{"compound": "CdHg2ZnS4", "space_group": "Cm", "system": "(010) surface, 6.2 Å film", "method": "PBE+D4", "remark": "doubtful: it includes the strain energy of another functional's geometry", "E_surf [J/m²]": 0.47}
{"compound": "ordered Cs₀.₅Rb₀.₅O", "space_group": "No. 44", "method": "PBEsol", "hole effective mass (harmonic mean over directions) [mₑ]": 1.782, "G_VRH [GPa]": 6.16, "modulus of elasticity (Hill average) [GPa]": 17.20}
{"compound": "orthorhombic thallous fluoride", "space_group": "No. 57", "system": "two-dimensional (2D) nanosheet, number of layers: 2", "method": "rev-vdW-DF2", "calculated E_g [eV]": 3.25}
{"compound": "AlBNP", "space_group": "P-6m2", "method": "r2SCAN+rVV10", "average volume per atom [Å³ per atom]": 14.8}
{"compound": "Co₃Al(111) surface", "space_group": "No. 221", "system": "4.1 Å thin film", "method": "RPBE", "remark": "doubtful: it includes the strain energy of another functional's geometry", "E_surf [J/m²]": 1.92}
{"compound": "Zr5C2N3", "space_group": "C2/m", "method": "PBEsol", "lattice parameter a [Å]": 10.30, "cell parameter along the b axis [Å]": 4.595, "c-axis length [Å]": 7.283, "calculated density [g/cm³]": 7.112, "average nearest-neighbour interatomic distance [Å]": 2.288, "conventional unit cell angle β [deg]": 135.0}
{"compound": "Ni₂CuSn", "space_group": "No. 63", "method": "PBE", "formation energy per atom [eV atom⁻¹]": -0.11}
{"compound": "ReWS4", "system": "sheet", "method": "revPBE", "work function φ [eV]": 4.07}
{"compound": "BiSb₃Se₃Te₃", "space_group": "No. 8", "system": "S dopant on a Se site (site 2 of 3), 1/9 substitution", "method": "PBE+D3", "calculated widest DOS gap near the Fermi level E_F [eV]": 0.387, "calculated gap between the highest occupied and lowest unoccupied levels [eV]": 0.387}
{"compound": "Ge₃C(112̄0) surface", "space_group": "No. 160", "system": "3.6 Å thin film", "method": "PBEsol", "average nearest-neighbour interatomic distance [Å]": 2.018, "distance between the top and bottom atomic planes of the slab [Å]": 3.020, "minimum nearest-neighbour distance [Å]": 1.867}
{"compound": "ordered YTa₀.₅Nb₀.₅O₄", "space_group": "No. 5", "system": "neutral vacant O site (site 4 of 4), 24 atoms per supercell, pure elements as reference", "method": "MACE-MPA-0 (machine-learned potential)", "ΔE_f [eV]": 6.22}
{"compound": "PdPtGeSi", "space_group": "No. 31", "method": "PBE", "remark": "doubtful: it includes the strain energy of another functional's geometry", "formation energy per atom [eV atom⁻¹]": -0.52}